a free-standing (001) film of 6 cation layers cut from antipolar orthorhombic (Pbca) Hf0.5Zr0.5O2, indexed on a 10.0 × 5.2 × 5.1 Å cell, Hf and Zr in alternate planes, bare, doped with 1 Ti for Hf per 53 Å² cell, dopants in the middle layers
functional: one-shot HSE06 on r²SCAN+rVV10 orbitals and geometries
remark: not checked against measurements
solution energy (taking up rutile TiO2 and giving off monoclinic HfO2): 0.565 eV per Ti

m-HfO<sub>2</sub> (111) slab in vacuum (P21/c, 6 cation layers), bare surfaces, 1 Ti at Hf sites per 49 Å² cell, dopants in the surface cation layer
functional: r²SCAN+rVV10
remark: not checked against measurements
solution energy (taking up rutile TiO2 and giving off monoclinic HfO2): -0.012 eV per Ti
change on doping in the vacuum-level step (face near the dopants minus far face): 0.25 eV

free-standing ZrO<sub>2</sub> slab (parent phase: tetragonal P42/nmc, orientation: (101), cation layers: 6), indexed on a 3.6 × 3.6 × 5.2 Å cell, with 2 H2O taken up on each face, doped with 1 Ti for Zr per 45 Å² cell, dopants in the middle layers
functional: one-shot HSE06 on r²SCAN+rVV10 orbitals and geometries
remark: not checked against measurements
solution energy (taking up rutile TiO2 and giving off monoclinic ZrO2): 0.336 eV per Ti